Formula	Case	Functional	Remark	Energy of the crystal that it was cut from relative to the bulk monoclinic (P21/c) phase [meV per cation]
isolated slab with 8 metal-atom layers built from bulk P42/nmc HfO2 in the (112) orientation	bare slab, lateral cell dimensions optimized, areas based on the original cut, indices in the 3.6 × 3.6 × 5.2 Å basis	r²SCAN+rVV10	not checked against measurements	127.8